DFT results

Task: estimate the r2SCAN result for the MnP-type PtSi(010) / 7.5 O atoms per nm² / MnP-type PtSi(010) junction (listed from the bottom up, close-packed rows parallel) (remark: this method missed its lab check; an idealized interface; the parted faces rebuild; a lower structure may exist).
Answer: work of separation (at the weakest cut) 1.37 J/m²